Simulation summary

| Compound | Symmetry | Case | Functional | Remark | Specific surface energy [J m⁻²] |
|---|---|---|---|---|---|
| SnSSe | F4̄3m | (110) slab, 9.4 Å film | WC | doubtful: it includes the strain energy of another functional's geometry | 0.50 |